r2SCAN run on Sb substituting on the Si site at the (211) twin interface in C11b-type WSi2, substituting for Si 1.2 Å from the boundary plane, one solute atom per 0.85 nm² (remark: not checked against measurements) finished: E_seg vs. substitutional solute in bulk WSi2 (E_seg < 0: segregation favored) = -0.40 eV